Calculated properties

Within r2SCAN, BiScBa₂O₆ (R3̄, rhombohedral) (remark: doubtful) is found to have a static dielectric constant of 26.8. VMoS4 (Amm2) was studied in optB88-vdW, where its V/N equals 17.8 A^3/atom. AlAgTi (P6₃/mmc, hexagonal) was studied in MACE-MPA-0 (machine-learned potential), where its shear modulus (VRH average) equals 48.83 GPa, its VRH Young's modulus equals 124.8 GPa, its single-crystal elastic constant C11 equals 193.3 GPa, its single-crystal elastic constant C12 equals 79.86 GPa, its single-crystal elastic constant C13 equals 51.97 GPa and its single-crystal elastic constant C33 equals 120.4 GPa. Within PBEsol, MgPb4Te2S2Se (C2/m) is found to have a vt (polycrystal) of 1.786 km/s and an elastic Debye temperature θD of 196.4 K. Within r2SCAN, TlAgTe (Pnma, orthorhombic) is found to have a formation energy per atom of -0.26 eV per atom. When TlAgTe (Pnma) is measured, the formation enthalpy is -62.8 kJ/mol, or -0.217 eV/atom (298 K, EMF). Within PBEsol, BiPtMgLi (F4̄3m, cubic) is found to have a density of electronic states g(E) within roughly 0.2 eV on either side of the Fermi level of 0.216 states/eV per atom, an avg. Fermi velocity vF of 6.358 10⁵ m/s, a shear modulus (VRH average) of 23.45 GPa, a VRH Young's modulus of 64.25 GPa, a single-crystal elastic constant C11 of 97.08 GPa and a single-crystal elastic constant C12 of 74.96 GPa. AlB2-type chromium diboride (+2.25% (112̄0) biaxial strain, out-of-plane dimension fixed) was studied in r2SCAN (remark: without LO-TO splitting), where its maximum zone-center phonon frequency (no LO-TO splitting) equals 872 1/cm. Within r2SCAN+rVV10, VTa₂CN₂ (Ama2, orthorhombic) is found to have a density of electronic states g(E) within roughly 0.4 eV on either side of the Fermi level of 0.278 states/eV per atom. Bi₆Ag₃PtNi₂ (R3̄, rhombohedral) (-0.5% biaxial strain parallel to (0001)) was studied in OFR2, where its theoretical energy gap equals 0.00 eV. Ga₂CuAsTe₂ (I4̄m2, tetragonal) was studied in PET-MAD-S 1.6 (machine-learned potential) (remark: without LO-TO splitting), where its maximum zone-center phonon frequency (no LO-TO splitting) equals 246 1/cm. Within r2SCAN, Ni₂ScCaAs₂ (P3̄m1, trigonal) (same cell size and shape as CaYNi₂As₂) is found to have a phonon-limited basal-plane resistivity at room temperature of 17.64 micro-ohm cm, an EPC constant λ of 0.285 and an electron mean free path λ (300 K) of 7.779 nm. Within GFN1-xTB (tight binding), CaF2-type nickel disilicide (+3% axial strain along [110] at fixed cross-section) is found to have a lowest q = 0 optical phonon frequency ν_opt (minus sign if imaginary) of 125.4 1/cm. YAgSSe (R3m, rhombohedral) was studied in TPSS, where its V/N equals 22.6 A^3/atom. Within DD-RSH-CAM, GaCl₂I (C2/m, monoclinic) (at a pressure of 1.5 GPa) is found to have a theoretical energy gap of 5.41 eV. Within optB86b-vdW, ditantalum silicide (Ta₂Si) (I4/mcm, tetragonal) (-1.2% biaxial strain parallel to (110)) is found to have a theoretical energy gap of 0.00 eV. As measured, unstrained Ta2Si (I4/mcm) has a band gap of 0 eV (metallic, no gap). Within PET-OMAD-S (machine-learned potential), In₂NAs (P4̄m2, tetragonal) (-0.8% biaxial strain parallel to (001)) is found to have a total energy per atom referenced to zero strain of 1.037 meV per atom and an average in-plane stress (σxx + σyy)/2 (tensile > 0) of -0.905 GPa. Within r2SCAN+rVV10, ordered Sn₀.₆Ge₀.₄Te₂ (P3̄m1, trigonal) (remark: doubtful: it relaxed to a cell whose proportions differ from the given one's by over 8%) is found to have a formation energy per atom of -0.07 eV per atom. PtN₂O₂ (R3̄m, rhombohedral) (at a pressure of 1 GPa) was studied in rVV10 (remark: doubtful: it relaxed to a cell whose proportions differ from the given one's by over 8%), where its V/N equals 13.3 A^3/atom. AgSrBa₂ (P4/mmm, tetragonal) was studied in r2SCAN, where its density of electronic states g(E) within roughly 0.2 eV on either side of the Fermi level equals 1.011 states/eV per atom, its avg. Fermi velocity vF equals 2.940 10⁵ m/s, its Drude plasma energy ħω_p averaged over directions equals 2.772 eV, its in-plane Drude plasma frequency equals 2.856 eV, its Drude ħω_p (c-axis component) equals 2.596 eV and its directionally averaged resistivity–mean free path product equals 24.15 10⁻¹⁶ Ω m². Within BEEF-vdW, Al4NP2As (P-4m2) (remark: doubtful) is found to have a hole effective mass (harmonic mean over directions) of 0.330 m0. CoRh7 (Fm-3m) was studied in LDA (remark: not the ground state), where its magnetic moment per atom equals 0.00 μB per atom. Within SCAN, Ti₂BTe (R3̄m, rhombohedral) (same cell size and shape as Hf₂BTe) is found to have a density of electronic states g(E) within roughly 0.2 eV on either side of the Fermi level of 0.704 states/eV per atom and an avg. Fermi velocity vF of 3.044 10⁵ m/s. lanthanum monoxide (LaO) (Fddd, orthorhombic) was studied in HSE06 (remark: doubtful: the average over energy may be far from the value at the Fermi level itself, and can even change the other way), where its density of electronic states g(E) within roughly 0.4 eV on either side of the Fermi level equals 0.271 states/eV per atom. Within PBEsol, AlB2P3 (P3m1) (-0.75% uniaxial strain along [0001]) is found to have a total energy per atom referenced to zero strain of 0.777 meV per atom and a uniaxial normal stress (compression negative) of -2.319 GPa. Within r2SCAN+rVV10, SnNiF₆ (R3̄, rhombohedral) (at a pressure of 2.5 GPa) is found to have a largest single-site spin moment (m_max) of 1.764 μB. Within MS0, LaSr₂NaSe₄ (P2/m, monoclinic) is found to have a theoretical energy gap of 2.01 eV. In₂AlMg (I4̄m2, tetragonal) (-1.5% biaxial strain parallel to (001)) was studied in r2SCAN (remark: without LO-TO splitting), where its maximum zone-center phonon frequency (no LO-TO splitting) equals 207 1/cm. Mo₃W₄ (R3m, rhombohedral) was studied in PBEsol, where its compression modulus equals 306 GPa. Within r2SCAN, CdTl4P4S (R3m) (at 1 GPa) is found to have a V/N of 26.8 A^3/atom. Within PBEsol, InAu₃ (Pm3̄m, cubic) is found to have a density of electronic states g(E) within roughly 0.2 eV on either side of the Fermi level of 0.314 states/eV per atom, an avg. Fermi velocity vF of 11.64 10⁵ m/s, a shear modulus (VRH average) of 18.27 GPa, a VRH Young's modulus of 52.56 GPa, a single-crystal elastic constant C11 of 159.2 GPa and a single-crystal elastic constant C12 of 133.4 GPa. Within PBEsol, ZnAg₂SiSTe₃ (Cm, monoclinic) (same cell size and shape as Ag₂CdSiSTe₃) is found to have a lowest q = 0 optical phonon frequency ν_opt (minus sign if imaginary) of 39.23 1/cm. ordered Zr₀.₅Ti₀.₅As (P3̄m1, trigonal) was studied in HSE06, where its theoretical energy gap equals 0.00 eV.